Computed values

## Si0.5Ge0.5(100)-(2×1) with the dangling bond of each dimer atom saturated by one H, SiH2Cl2 adsorbed, 1.22 nm² cell, gas at 10 Pa
transition-state theory on HSE06-D3(BJ)//r2SCAN+rVV10 results
remark: not checked against measurements; one random arrangement of the alloy
common logarithm of the fraction of sites occupied by the intact molecule at equilibrium at 250 °C, disregarding reactions: -8.0

## p(2×2) asymmetric-dimer reconstruction of clean Ge(100), Si atom (in H8NSi3; bonded to 2 H and N, and to Ge of the surface) of reacted trisilylamine (split into H8NSi3 (on Ge) and H (on Ge)), coverage 0.78 per nm²
HSE06 ΔSCF on r2SCAN+rVV10 geometries results
remark: not checked against measurements; other products may be lower
Si 2p3/2 XPS chemical shift vs. the Si atom bonded to 3 H and N in the free SiH3(NSi2H6) molecule: -1.53 eV

## gas-phase dissociative electron attachment e⁻ + Ta(NtBu)F → TaF⁻ + NtBu
ωB97M-V//ωB97X-D3(BJ) results
remark: not checked against measurements; spin-contaminated
thermodynamic threshold energy at 0 K: 5.20 eV

## HCl on amorphous InGaZnO4 with 6.9 OH/nm², coverage 0.86 per nm², intact
ωB97M-V//r2SCAN+rVV10 results
remark: not checked against measurements; one small patch, and a learned potential made the glass; the surface is metastable, as it has a lower form; at best metastable, as a reacted form is lower in r2SCAN+rVV10
binding energy to the surface (negative if bound): -0.28 eV

## amorphous phase of In-Ga-Zn-O with 1:1:2 cation stoichiometry, O atom (bonded to 1 Ga and 2 Zn; 2.98 Å from the defect) at an O vacancy holding one H (charge +1; as H on metal; the missing O was bonded to 2 Ga and 1 Zn; nearest metals Ga at 1.8 Å, Ga at 2.1 Å, Ga at 3.2 Å, Zn at 3.4 Å and Zn at 3.4 Å)
LAK on r2SCAN geometries results
remark: such values missed their lab check; a learned potential made the glass; includes a lasting rearrangement of the glass; the sign means little, as η is near 1
NQCC C_Q for ¹⁷O: -4.11 MHz

## Al(111) (clean surface), Ti atom (bonded to 4 Cl, and to 4 Al of the surface) of intact adsorbed TiCl4, coverage 0.91 per nm²
r2SCAN ΔSCF on r2SCAN+rVV10 geometries results
remark: not checked against measurements; less sure for a transition metal in a compound
titanium 2p3/2 core-electron binding energy shift (ΔCEBE) from Ti bonded to 4 Cl in gaseous TiCl4, after addition of the work function of the surface without adsorbate: -6.07 eV
titanium 2p3/2 chemical shift (initial-state part, relative to titanium bonded to 4 Cl in TiCl4 vapour, after adding the work function of the surface without adsorbates): -2.29 eV
relaxation contribution to the Ti 2p3/2 chemical shift relative to Ti bonded to 4 Cl in the free TiCl4 molecule, after addition of the adsorbate-free substrate's work function: -3.78 eV

## gas-phase DEA reaction WFCl2 + e⁻ → WCl2 + F⁻
PBE0-D3(BJ)//ωB97X-D3(BJ) results
remark: not checked against measurements; a ground state's spin is unsure
thermodynamic threshold energy at 0 K: 2.40 eV

## the reaction WOI* → WO* + I* on Si-terminated tetragonal WSi2(112)
harmonic transition-state theory on rev-vdW-DF2 results
remark: this method missed its lab check on barriers; the surface itself rearranges
log10 of the forward rate coefficient in s⁻¹ at 200 °C: 6.3
log10 of the forward rate coefficient in s⁻¹ at 300 °C: 7.4
log10 of the forward rate coefficient in s⁻¹ at 400 °C: 8.1
log10 of the reverse rate constant in s⁻¹ at 300 °C, per site at unit coverages: 8.2

## gas-phase dissociative ionization e⁻ + SeCl(OEt) → SeCl⁺ + OEt + 2 e⁻
r2SCAN-D4//ωB97X-D3(BJ) results
remark: not checked against measurements; a structure keeps a stray imaginary mode
thermodynamic threshold energy at 0 K: 11.41 eV

## HfCl4 adsorbed on fluorinated α-Al2O3(1-102), with 8.2 terminal F and 8.2 bridging F per nm², coverage 0.82 per nm², reacted: split into HfCl3 (on F) and Cl (on Al), 1 Hf-Cl bond opened
r2SCAN+rVV10 results
remark: not checked against measurements; the surface is metastable, as it has a lower form; other products may be lower
reaction energy for chemisorption from the gas, with reaction at the surface (negative = exothermic): -2.08 eV

## N on O's site in amorphous In-Ga-Zn oxide (In:Ga:Zn = 3:1:2), at an O site originally bonded to Zn at 1.93 Å, In at 2.17 Å, Zn at 2.22 Å, In at 2.26 Å
HISS results
remark: a learned potential made the glass; not checked against measurements, and a related check on crystals missed; a single hole may be bound too weakly; one site in one model
effective Hubbard correlation energy U of the defect: 0.29 eV

## gas-phase dissociative ionization e⁻ + La(iPr-fmd)2 → La(iPr-fmd) + iPr-fmd⁺ (rearranged) + 2 e⁻, iPr-fmd: N,N'-diisopropylformamidinato
ωB97M-V//ωB97X-D3(BJ) results
remark: not checked against measurements; a ground state's spin is unsure
thermodynamic threshold energy at 0 K: 10.28 eV

## t-HfO2 (101) slab in vacuum (P42/nmc, 6 cation layers), indexed on a 3.6 × 3.6 × 5.2 Å cell, bare, doped with 1 Ca for Hf and 1 O vacancy per 45 Å² cell, dopants in the middle layers
one-shot HSE06 on r2SCAN+rVV10 orbitals and geometries results
remark: not checked against measurements; the doped film is only metastable; the k-mesh can miss a band edge
ionisation energy on the higher-vacuum-level side: 7.90 eV
ionisation energy on the lower-vacuum-level side: 7.66 eV
electron affinity referenced to the higher of the slab's two vacuum levels: 2.15 eV
electron affinity χ at the face with the lower vacuum level: 1.91 eV
calculated band-gap energy (counting any surface states): 5.75 eV

## vacant O site in amorphous In–Ga oxide (In:Ga = 1:1), 180-atom sample no. 7, Fermi level at the conduction band minimum, against ½O2
HISS results
remark: a learned potential made the glass; not checked against measurements; corrected for the glass's own relaxation
E_f at the most stable site (q = +2): 2.90 eV

## gaseous Pt(CO)(PF3), name: carbonyl(trifluorophosphine)platinum
ωB97M-V//ωB97X-D3(BJ) results
remark: not checked against measurements
adiabatic electron affinity (AEA): 0.91 eV

## adlayer of Cp on Al/Co-terminated CoAl(110), 0.91 nm² cell
optB88-vdW//rev-vdW-DF2 results
remark: not checked against measurements
mean formation energy per adsorbate at 1.1 per nm², against CH4(g) and H2(g): 4.77 eV
mean formation energy per adsorbate at 2.2 per nm², against CH4(g) and H2(g): 4.73 eV
mean formation energy per adsorbate at 3.3 per nm², against CH4(g) and H2(g): 5.03 eV
mean formation energy per adsorbate at 4.4 per nm², against CH4(g) and H2(g): 5.13 eV

## amorphous In-Ga-Zn oxide (In:Ga:Zn = 2:1:2), O atom (neighbours Ga at 1.87 Å (which has 3 O), Ga at 1.97 Å (5 O), Zn at 2.06 Å (4 O), Zn at 2.35 Å (4 O); 2.5 Å from the defect) at an O vacancy (charge +1; the missing O was bonded to 2 Ga and 1 Zn; nearest metals Ga at 1.6 Å, Zn at 2.2 Å, Ga at 2.7 Å, Zn at 2.9 Å and Ga at 3.4 Å)
LAK on r2SCAN geometries results
remark: a learned potential made the glass; this form is never the stable one in HSE06
integrated s spin density within the atom's PAW sphere: 0.005 electrons
spin-up minus spin-down p occupancy of the atom's PAW sphere: 0.049 electrons

## bare hexagonal La2O3(0001), reaction HfCl4 → HfCl3* + Cl* (dissociative adsorption), 1.20 nm² cell
r2SCAN+rVV10 results
remark: not checked against measurements
ΔE_ads before reaction (negative if bound): -2.88 eV
overall reaction energy, from the separated reactants to the product: -2.21 eV
ΔE_rxn from the separated reactants to the product, at the most favourable site found: -3.07 eV

## an O vacancy near the interface of monoclinic HfO2(001) on amorphous SiO2, 3.5 Å into the monoclinic HfO2 from interface 2, at a site bonded to 3 Hf
TASK results
remark: one site in one model; a nearby site is lower; a lower state of another sort isn't counted; the same calculation in HSE06 missed its lab check
E(+1/0) − E_v, m-HfO2: 3.75 eV

## bare NiSi (010) substrate (Pnma axes, b < a, c), Cl atom (in Cl2Ge; bonded to Ge) of reacted GeCl4 (split into Cl3Ge (on Ni and Si) and Cl (on Si)), coverage 0.89 per nm²
RPBE ΔSCF on r2SCAN+rVV10 geometries results
remark: not checked against measurements; the thin slab distorts; the surface is metastable, as it has a lower form; other products may be lower; a charge-transfer final state, so the main line may lie higher
Cl 2p3/2 XPS chemical shift referenced to Cl bonded to Ge in the free GeCl4 molecule after addition of the adsorbate-free surface's work function: -3.11 eV

## Re adatom on suspended graphene with a 5-7 tilt grain boundary (misorientation angle 21.8°)
rev-vdW-DF2 on r2SCAN+rVV10 geometries results
remark: not checked against measurements; assumes that the spin changes freely
permeation barrier across the sheet, referenced to the landing site: 2.14 eV

## zinc-blende GaAs (space group F-43m), Mo on Ga's site
r²SCAN results
net atomic charge of Mo from Bader analysis, defect charge state +1: 0.94 e
net atomic charge of Mo from Bader analysis, defect charge state -1: 0.69 e

## polar orthorhombic ZrO2 (space group Pca2₁), (111) film at -2% biaxial strain
r2SCAN+rVV10 results
remark: not checked against measurements
calculated band-gap energy: 4.45 eV

## indium arsenide, point defect Cu(i), with the pure elements as reservoirs
rev-vdW-DF2 with HSE06 band edges results
remark: a lower state may be missing; not checked against measurements
defect formation energy with E_F halfway between the VBM and CBM: 0.82 eV
equilibrium charge state for a mid-gap Fermi level: 1 e

## gaseous CHFI⁺, singlet, cation of: fluoroiodomethyl radical
ωB97X-D3(BJ) results
ZPE: 0.491 eV

## Cl:Si(001)-2×1, band of the umbrella of GeH3 bonded to Ge (one mode per cell) at the reacting site after the step GeH4(g) + Cl* → GeH3* + HCl(g) (at a surface Ge atom next to Si), 2.4 nm² cell
r2SCAN+rVV10 results
remark: the product may have lower forms
harmonic frequency ω: 749 cm⁻¹
ω_harm (D in place of H): 537 cm⁻¹

## the transition state in the aqueous cleavage of the Ge-Ge bond of GeH(GeH3)(SiH3)-GeH3 (a cluster model of SiGe) by HF, 3 further explicit waters, etchant at 1 mol/L, direct path with no adduct; at this point: Ge-F forms, Ge-Ge breaks and 4 H transfers
B3LYP-D4/C-PCM results
Ge–Ge distance to the leaving group: 3.529 angstrom
magnitude of the imaginary wavenumber: 261 cm⁻¹
d(Ge–F) of the forming bond: 1.868 angstrom
angle of the bond being formed to the leaving-group bond: 176 degrees

## polar dissociation of an isolated HfCl(NH2)2 molecule to Hf(NH2)2⁺ and Cl⁻ by electron impact
r2SCAN-D4//ωB97X-D3(BJ) results
remark: not checked against measurements
thermodynamic threshold energy at 0 K: 8.03 eV

## bare W(110) slab, reaction Ta(NMe2)5 → Ta(NMe2)4* + NMe2* (Ta(NMe2)5 = pentakis(dimethylamido)tantalum) at a full inhibitor layer of (dimethylamino)trimethylsilane (bound by SiMe3(NMe2) → SiC5H14N* + ½ H2; 2.0 per nm²), 1.48 nm² cell
rev-vdW-DF2//r2SCAN+rVV10 results
remark: not checked against measurements; a product has no bond to the surface, and might desorb; the inhibitors move aside, over an unknown barrier
energy of the adsorbed products relative to the separated reactants: 0.78 eV

## β-silicon nitride (space group P63/m, No. 176), point defect Fe(Si), charge -1, 5 unpaired electrons, no free-carrier scattering, 1e20 defects/cm³, averaged over directions
r2SCAN + T-matrix and Boltzmann transport results
remark: this method missed its lab check on dopants that give free carriers; the defect's scattering is probably a little low; leaves out scattering by the defect's spin or reorientation; this method makes the pure crystal's conductivity far too high
lattice thermal conductivity (LTC) at T = 200 K: 140 W m⁻¹ K⁻¹
lattice thermal conductivity (LTC) at T = 400 K: 73.4 W m⁻¹ K⁻¹
lattice thermal conductivity (LTC) at T = 600 K: 51.8 W m⁻¹ K⁻¹

## isolated slab with 8 metal-atom layers built from bulk ferroelectric Pca21 Hf0.5Zr0.5O2 in the (001) orientation, polar axis c, Hf and Zr in alternate planes, bare, faces named by its polarization as cut
r2SCAN+rVV10 results
remark: not checked against measurements; the film left that phase as it relaxed, and what it became depends on the search
ECN of cation layer 1 from the P+ surface: 4.8
ECN of cation layer 2 from the P+ surface: 5.9
ECN of cation layer 3 from the P+ surface: 6.4
ECN of cation layer 4 from the P+ surface: 6.6
ECN of cation layer 5 from the P+ surface: 6.5
ECN of cation layer 6 from the P+ surface: 6.4

## C2H4 adsorbed at the Ru/Si-terminated (110) face of CsCl-type RuSi
detailed balance with unit sticking on optB88-vdW//rev-vdW-DF2 results
remark: the same calculation in rev-vdW-DF2 missed its lab check on binding energies
log10 k_des (s⁻¹) at 200 °C: 7.3
log10 k_des (s⁻¹) at 300 °C: 8.8
log10 k_des (s⁻¹) at 400 °C: 9.9